Computed values

rev-vdW-DF2 predicts that the reaction MoH2Cp2* → MoH2(cyclo[CCHCHCHCH])(Cp)* + H* on Si-terminated tetragonal MoSi2(112) precovered with 3.0 (Cp) per nm² (1.65 nm² cell) (remark: this method missed its lab check on clean surfaces' barriers; the search may have missed a lower arrangement of the layer; it binds differently on the clean surface) has a change in transition-state energy from the clean surface, with both energies relative to the gas of 0.40 eV.
harmonic transition-state theory on RPBE//rev-vdW-DF2 predicts that cleavage of SiH3Cl* into SiH2Cl* + H* on a NiSi2(111) slab terminated by Si and pre-covered by 1.7 PF3 per nm² (1.15 nm² cell) has a log10 of the unblocked reaction probability per gas-surface encounter at 300 °C (no blocking by the layer) of -10.9.
r2SCAN gives the vacancy–Be complex (VGa–BeGa) in wurtzite gallium mononitride [P63mc] (net spin 1 μB at charge +1 and 0 μB at charge 0, in a metastable form at charge 0) (remark: the same atoms are lower as another defect; a lower electronic state was found; such values missed their lab check) an emission FWHM at 0 K for electron capture in charge state +1 of 0.39 eV and a photoluminescence linewidth at 0 K for recombination of a valence-band hole with the defect in charge state 0 of 0.38 eV.
LC-ωPBE-D3(BJ)/SMD//B3LYP-D4 predicts that the aqueous reaction between the F⁻ anion and Si(OH)3-CH2Si(OH)3 (a cluster analogue of SiC or SiCO) that breaks the Si–C linkage (3 further explicit waters, etchant at 1 mol/L, associative path) (remark: this method missed its lab check) has a Gibbs free energy of association of the separated reactants into the reactant complex at 25 °C of 14.7 kJ mol⁻¹, a G(TS1) − G(separated reactants) for Si–F formation at 25 °C of 46.0 kJ mol⁻¹, a free energy of the adduct intermediate relative to the isolated reactants at 25 °C of 44.5 kJ mol⁻¹, a Gibbs free energy of TS2 (Si–C bond cleavage with H transfer) relative to the separated reactants at 25 °C of 146.2 kJ mol⁻¹ and a product-complex free energy at 25 °C, referenced to the free reactants of -50.3 kJ mol⁻¹.
LDA on r2SCAN+rVV10 geometries gives an MFM capacitor of tetragonal (P4mm) PbZr0.5Ti0.5O3 (001) with its TiC(001) top and bottom electrodes shorted (16 cation planes thick, ending in (Zr,Ti)O2 below and PbO above, ordered alloy, rock-salt TiC strained to fit the film, abrupt single-domain model, polarized away from the top interface) (remark: not checked against measurements; the electrode is strained by up to 7.7%; carriers spilled into the film in r2SCAN+rVV10, so barriers and fields reflect a pinned band edge, not the interface) an Ez in the film (+z along the out-of-plane polarization) of -4.5 MV/cm.
r2SCAN with semicore states gives an O atom (bonded to 1 In and 2 Ga at 1.83 to 2.16 Å) in amorphous 2:1:1 indium-gallium-zinc oxide (defect-free, quenched sample 8) (remark: such values missed their lab check; a learned potential made the glass) a C_Q (e²qQ/h) of ¹⁷O of 4.48 MHz.
r2SCAN+rVV10 predicts that a shorted capacitor of polar (Pca21) ZrO2 (111) between Ru(0001) electrodes (6 cation planes thick, hcp Ru strained to fit the film, abrupt single-domain model, polarization counted from cubic fluorite, with 1/2 O removed and 1/2 N added for each outermost cation at its top interface, polarized away from the top interface, planes counted from the interface that the polarization points away from) (remark: not checked against measurements) has a layer-averaged cation Bader charge (cation layer 1) of 2.54 e, a layer-averaged cation Bader charge (cation layer 2) of 2.68 e, a layer-averaged cation Bader charge (cation layer 3) of 2.68 e, a layer-averaged cation Bader charge (cation layer 4) of 2.68 e, a layer-averaged cation Bader charge (cation layer 5) of 2.68 e and a layer-averaged cation Bader charge (cation layer 6) of 2.52 e.
r2SCAN predicts that a vacancy of O next to interstitial H in ZrSiO4 [I41/amd] (charge -3, C1 symmetry, local vibrational mode: the 2nd highest of 3) has a fraction of the mode's kinetic energy localized on the defect's H atom of 0.97 and an angle between the c axis and the displacement of the defect H atom of 67 °.
optB88-vdW on rev-vdW-DF2 geometries gives an ordered monolayer of the alcohol C8H18O (R-OH → RO* + H*, R = octyl, H* on a surface anion) on bare rutile TiO2(110) (2.61 molecules per nm², 1 per cell) (remark: not checked against measurements; sensitive to the slab's thickness) a per-molecule reaction energy ΔEr (from the uncoated surface and gaseous reactant, ΔEr < 0 favorable) of -2.03 eV.
rev-vdW-DF2 predicts that Rh substituting for one Mo atom at a depth of 1.5 Å in Si-terminated Mo3Si(110) (remark: this method missed its lab check on pure metals) has a formation energy of substitutional Rh on the Mo site (referenced to the elemental solids) of 0.37 eV and an E_segr from a like site at 4.1 Å depth to this site (negative if exothermic) of -0.22 eV.
r2SCAN with semicore states predicts that an O atom (bonded to 3 In and 1 Ga at 1.87 to 2.31 Å) in amorphous 3:2:1 indium-gallium-zinc oxide (defect-free, quenched sample 5) (remark: such values missed their lab check; a learned potential made the glass; the sign means little, as η is near 1) has a C_Q (e²qQ/h) of ¹⁷O of -1.93 MHz.
LAK with a full core hole on r2SCAN geometries predicts that an O atom (neighbours In at 2.18 Å (which has 5 O), In at 2.26 Å (5 O), In at 2.31 Å (6 O), In at 2.35 Å (5 O); 2.15 Å from the defect) at an O vacancy (charge +2; the missing O was bonded to 2 In and 1 Zn; nearest metals Zn at 1.9 Å, In at 1.9 Å, In at 2.3 Å, In at 3.1 Å and In at 3.2 Å) in amorphous 4:1:1 indium-gallium-zinc oxide (1 eV broadening, energy scale calibrated to ZnO's measured peak) (remark: such values missed their lab check; a learned potential made the glass) has an onset energy of the oxygen K-edge NEXAFS spectrum at the 0.25 Mb level of 530.83 eV, an intensity-weighted mean energy of the O K-edge absorption (528–548 eV) of 537.91 eV, an energy position of peak 1 of 2 in the O K-edge X-ray absorption near-edge structure of 532.2 eV and an energy of the 2nd of 2 peaks in the O K-edge XANES of 539.5 eV.
r2SCAN ΔSCF on HSE06 geometries gives an Al atom (bonded to 4 O at 1.73 to 1.85 Å; 1.9 Å from the defect's centre; 0.9 Å into the amorphous Al2O3 from the interface) at an O vacancy (charge +2; 0.1 Å into the amorphous Al2O3 from the interface) in a stack of amorphous Al2O3 on bixbyite In2O3(001) (remark: atoms' shifts narrowly missed their lab check; one small model of the interface; includes a wider rearrangement of the stack; the frozen core made Al's shifts 12% off in test molecules) an aluminum 2p binding energy minus its average over the interior of the amorphous Al2O3 lacking the defect of 0.56 eV.
LAK on r2SCAN geometries predicts that an O atom (bonded to 1 In and 3 Ga; to 1 In and 2 Ga without the defect; 2.55 Å from the defect) at an O vacancy with one H 5.5 Å away (charge +1; as H on metal; the missing O was bonded to 1 In and 2 Ga; the metals nearest to the vacant site are Ga at 1.8 Å, Ga at 2.1 Å, In at 2.3 Å, Ga at 2.8 Å and Ga at 3.3 Å) in amorphous 2:3:1 indium-gallium-zinc oxide (remark: such values missed their lab check; a learned potential made the glass) has a C_Q (e²qQ/h) of ¹⁷O of -2.16 MHz.
DD-PBE0 on HSE06 geometries predicts that a P-vacancy complex (VGe–PGe) in diamond-cubic germanium [Fd-3m] (at the measured lattice, charge 0, spin 1/2, about Cs symmetry, nucleus: Ge with 4 Ge at 2.44 to 2.49 Å, 5.86 Å from the atom with the most spin, mean of 2 alike) (remark: probably depends on the cell's size; sensitive to the k-mesh) has a Voronoi spin population of the atom of 0.034 electrons.
r2SCAN on r2SCAN+rVV10 geometries gives one triplet O2 molecule in Ga2O3 in non-crystalline form (at one cell's lowest site, centred 2.08 Å from the nearest atom of the undisturbed glass, closest contact O to O 2.57 Å) (remark: not checked against measurements; a learned potential made the glass; the search can miss sites where the gas takes an electron or reacts) an incorporation energy E_inc (free-gas reference, negative means bound) of 0.92 eV.
LAK on r2SCAN geometries gives an In atom (bonded to 5 O at 2.02 to 2.21 Å) in amorphous InGaO_x (In/Ga = 1/1) (defect-free, quenched sample 7) (remark: such values missed their lab check, which had only other elements; a learned potential made the glass; the sign means little, as η is near 1) a nuclear quadrupole interaction constant C_Q(¹¹⁵In) of 360 MHz.
DD-r2SCAN predicts that C on O's site next to F on O's site in α-Al2O3 [R-3c] (in its lowest form at each charge) (remark: the spin is unsure; its two charges lie on unlike sites or axes; not checked against measurements) has an ε(+/0) − Ev of 4.23 eV, a pressure coefficient of ε(+1/0) − EV of 4 meV/GPa and a ∂(E_CBM − ε(+1/0))/∂P of 46 meV/GPa.
r2SCAN+rVV10 on rev-vdW-DF2 geometries gives an ordered monolayer of the sulfonic acid C12H26O3S (R-SO3H → RSO3* + ½ H2, R = dodecyl) on clean NiAl(110) (remark: this kind of calculation missed its lab check) a surface coverage giving the lowest energy per molecule, out of 3.46 and 4.33 of 4.33 molecules/nm².
r2SCAN predicts that F substituting for O (FO) in HfZrO4 (hafnium zirconate) [Pc] (on the O site with 1 Hf + 2 Zr neighbours at a mean 2.11 Å, net spin 0 μB at charge +1 and 1 μB at charge 0, in a metastable form at charge +1) (remark: the host also self-traps holes; such values missed their lab check) has a photoluminescence linewidth at 0 K for recombination of a valence-band hole with the defect in charge state 0 of 0.54 eV.
rev-vdW-DF2 gives CH3C(CH)NC(CH2)NC(CH2)CH2 adsorbed on Al/Cu-terminated η2-CuAl (001) (b < c < a axis convention) a net Bader charge of the adsorbate of -2.57 e, a ΔΦ (after minus before adsorption) at one adsorbate per 1.48 nm² of -0.31 eV and an upper end of the adsorbate's harmonic vibrational spectrum of 3164 cm^-1.
PBE0-D3(BJ)//ωB97X-D3(BJ) gives the gas-phase dissociative electron attachment e⁻ + Pd(NH2)(acac) → Pd(acac) + NH2⁻ (acac: acetylacetonato) (remark: not checked against measurements) a 0 K thermochemical threshold energy of 1.60 eV.
r2SCAN+rVV10 predicts that a gain peak (mostly the symmetric N-H stretch of NH2 bonded to Mo and N) in the infrared difference spectrum (after less before, reacting groups only, field normal to the surface, 20 cm-1 line width) of the step N2H4 → NHNH2* + H* (N2H4 dissociates at a bond to H) on θ_O = 0.5 ML on Mo(110), threefold hollow sites, (2×1) (1.1 nm² cell) (remark: such values missed their lab check in r2SCAN+rVV10; the product may have lower forms) has an ω_harm of 3341 cm^-1.
r2SCAN on HSE06 geometries predicts that Mn substituting for Si (MnSi) in orthorhombic Si2N2O (disilicon dinitride oxide) [Cmc21] (charge +1, spin 1, about C1 symmetry, nucleus: Mn with 1 O at 1.68 Å and 3 N at 1.75 to 1.76 Å, part of the defect and with the most spin) has a Voronoi spin population of the atom of 1.784 electrons.
CCSD(T)//ωB97X-D3(BJ) gives the gas-phase protolysis AlCl2F + HF → AlClF2 + HCl a heat of reaction ΔH at 298 K of -26.7 kJ mol⁻¹.
ωB97M-V//ωB97X-D3(BJ) predicts that the gas-phase ligand-exchange reaction MoBr4 + SiH2Cl2 → MoHBr3 + SiHBrCl2 (remark: not checked against measurements; part of the path wasn't followed, so the barrier may be higher) has a relative enthalpy of the transition state at 298 K with respect to the separated reactants, triplet pathway of 90.8 kJ mol⁻¹.
HSE06 on r2SCAN geometries gives a Ga atom (bonded to 4 O; 2.72 Å from the defect) at interstitial H (charge -1; as a hydroxyl; nearest metals In at 2.6 Å, In at 2.7 Å, Ga at 2.7 Å, In at 2.8 Å and In at 3.0 Å) in amorphous 2:1:2 indium-gallium-zinc oxide (remark: such values missed their lab check; a learned potential made the glass; it may ionize in a larger cell; metals trap two of the electrons, and in HSE06 such forms are almost never as stable as charge +1; includes a lasting rearrangement of the glass) a gallium-71 quadrupolar coupling C_Q of 33.8 MHz.
r2SCAN on HSE06 geometries gives Sn on Hf's site next to interstitial O in monoclinic HfO2 [P21/c] (charge -1, spin 1/2, about C1 symmetry) (remark: this charge is never the stable one) a summed spin population Σρ(Hf) of -0.04 electrons, a summed spin population Σρ(O) of 1.03 electrons and a summed spin population Σρ(Sn) of 0.00 electrons.
PBEsol ΔSCF on HSE06 geometries gives an O atom (bonded to 1 Si at 1.57 Å and 1 Hf at 2.10 Å with an angle of 139°; 2.6 Å from the defect's centre; 1.8 Å into the amorphous SiO2 from the SiO2/HfO2 interface nearest the channel's lower face) at interstitial H (charge -1; 2.0 Å into the amorphous SiO2 from the Si0.75Ge0.25/SiO2 interface at the channel's lower face) in a stack of Si0.75Ge0.25(001) channel strained to Si with HfO2/SiO2 as gate dielectric (remark: atoms' shifts narrowly missed their lab check; one small model of the interface; the alloy is an ordered stand-in; atoms move off their sites) an O 1s core-level shift (CLS) referenced to the mean binding energy within the a-SiO2 on the channel's upper side in the absence of the defect of -1.76 eV, a ΔEIS(O 1s) relative to the mean line in defect-free amorphous SiO2 on the channel's upper face of -1.28 eV and a final-state (screening) part of the O 1s shift relative to the mean line inside the amorphous SiO2 on the channel's upper face without the defect of -0.48 eV.
r2SCAN ΔSCF on r2SCAN+rVV10 geometries gives a C atom (in CH3O; bonded to 3 H and O) of reacted MeOH (split into CH3O (on C) and H (on C)) on clean diamond(100)-(2×1) surface with symmetric dimers (coverage 0.99 per nm²) (remark: not checked against measurements; other products may be lower) a C 1s binding energy shift relative to C bonded to 3 H and O in gas-phase methanol of -0.81 eV, an initial-state part of the C 1s shift (relative to C bonded to 3 H and O in gaseous MeOH) of 1.03 eV and a final-state (screening) part of the C 1s shift (relative to C bonded to 3 H and O in gaseous MeOH) of -1.84 eV.
LAK on r2SCAN geometries gives MgZnO2 (Pmc21) with Ga on 6.25% of the Zn sites (1.3×10²¹ cm⁻³) (ordered alloy, periodic array of neutral dopants, at the undoped r2SCAN lattice, no spin-orbit coupling) (remark: not checked against measurements) a band velocity at the Fermi surface normalized to the undoped band's (corrected for the dopant array's band folding) of 1, a spectral weight retained by the unfolded band at EF of 98 %, a proportion of the band's wavefunction weight on Ga sites at E = EF of 4.0 % and a projected weight of the undoped band on the atom to be replaced, at the Fermi surface of 2.0 %.
r2SCAN predicts that a vacancy of O next to interstitial H in cubic Y2O3 [Ia-3] (charge +1, C1 symmetry, local vibrational mode: the highest of 3) (remark: the H fills the vacancy) has a change in harmonic wavenumber upon deuteration at the defect's H site of -311.3 cm^-1 and a harmonic isotopic frequency ratio ω_H/ωD (D substituted for the H atom of the defect) of 1.398.